Simulation summary

[r²SCAN+rVV10] MgTe (F-43m): mean on site force constant (Mg) = 80 N/m, mean on site force constant (Te) = 94 N/m
[r²SCAN+U] tetragonal VNiMg30O32 (P4/mmm): mean on site force constant (Mg) = 192 N/m, mean on site force constant (Ni) = 206 N/m, mean on site force constant (V) = 292 N/m, mean on site force constant (O) = 201 N/m